Ag3 Au1 Y2 (No. 99), (110) facet, 5.2 Å thick film by r2SCAN+SOC -> electronic DOS in a window of about ±0.2 eV centered on the Fermi energy 0.829 states/eV per atom
Ba6 Ga5 O1 (No. 167), V_Ga (q = 0) center (4-fold site), 24 atoms per supercell, pure elements as reference by r2SCAN+SOC (remark: doubtful: it includes the strain energy of another functional's geometry) -> E_form 1.94 eV
Au6 Cu1 In3 (No. 148), Pd_Au center (next to 5 Au, 1 Cu and 5 In), on 1 of 24 sublattice sites by MACE-MPA-0 (machine-learned potential) -> substitutional energy -0.48 eV
Au2 Mg1 Sc2 (No. 127), (100) facet, 7.6 Å thick film by BLYP -> electronic DOS in a window of about ±0.2 eV centered on the Fermi energy 0.906 states/eV per atom
Cu1 Te2 Ti6 (No. 189) by HSE06 hybrid DFT -> electronic DOS in a window of about ±0.4 eV centered on the Fermi energy 0.440 states/eV per atom
Sr2MgIn2 (P4/mbm), (100) surface, 15.8 Å film by HISS -> work function Φ 2.60 eV
Ca1 Pt1 Si1 (No. 14), (010) facet, 11.5 Å thick film by r2SCAN meta-GGA -> work function Φ 3.47 eV
Co2 Ni1 Pt2 (No. 38) by r2SCAN meta-GGA -> electronic DOS in a window of about ±0.4 eV centered on the Fermi energy 0.817 states/eV per atom, spin polarization near the Fermi level -62.57 %, Voigt–Reuss–Hill shear modulus 89.10 GPa, Young's modulus E in the Hill approximation 236.5 GPa, largest local spin magnetic moment μ_spin 2.146 Bohr magnetons, ΔE_mix vs. I4/mmm Co2Pt3 and I4/mmm Co2Ni3 1.406 meV/atom
hexagonal LaH3O3 (No. 176), V_H (q = 0) center, 28-site supercell by HSE06 hybrid DFT -> theoretical HOMO-LUMO energy gap ΔEHL 2.654 eV, net spin magnetization integrated over the cell 1 Bohr magnetons, largest local spin magnetic moment μ_spin 0.901 Bohr magnetons
VWMoRu (F-43m), (110) surface, 6.5 Å film by r2SCAN meta-GGA -> work function Φ 4.75 eV
RbBeCl3 (C2/m) by GW (G₀W₀@r2SCAN) -> theoretical largest energy gap near the Fermi level 8.311 eV, theoretical HOMO-LUMO energy gap ΔEHL 8.311 eV
B1 Ga1 Ta4 (No. 124), (110) facet, 8.5 Å thick film by HSE12 (remark: doubtful: it includes the strain energy of another functional's geometry) -> γ_surf 3.16 J/m²